First-principles data

Compound & Case & Method & Result \\
\hline
intermediate in the aqueous cleavage of the Si-C bond of Si(OSiH$_3$)$_2$(OH)-CH$_3$ (a cluster model of a low-k organosilicate) by NH$_2$O⁻ & 3 further explicit waters, etchant at 1 mol/L, associative path; at this point: adduct & B3LYP-D4/C-PCM & Si-C distance (bond to the leaving group) 1.928 Å \\
first transition state in the aqueous cleavage of the Si-C bond of Si(OH)-CH2 at a corner of the cage Si4(CH2)6, whose other corners bear H (a cluster model of SiC) by OH⁻ & 3 further explicit waters, etchant at 1 mol/L, associative path; at this point: Si-O forms & B3LYP-D4/C-PCM & Si-C distance (bond to the leaving group) 1.887 Å; magnitude of the imaginary frequency 157 cm-1; Si-O distance (forming bond) 2.308 Å; angle between the forming bond and the bond to the leaving group 85 degrees \\
transition state of the gas-phase reaction Mo(MeCp)(CO)2(NO) + SiH(OSiH3)3 → MoH(CO)2(NO) + Si(OSiH3)3(cyclo[C(CH3)CHCHCHCH]) & singlet path; second reactant: a molecular model of a hydride; surface modeled: silica & ωB97X-D3(BJ) & Si-C distance (forming bond) 2.03 Å; Si-C Mayer bond order (forming bond) 0.72 \\
the transition state of the gas-phase silylation Al(CH3)2Cl + Si2Cl6 → Al(SiCl3)(CH3)Cl + SiCl3CH3 & singlet path & ωB97X-D3(BJ) & Si-C distance (forming bond) 2.23 Å; Si-C Mayer bond order (forming bond) 0.53 \\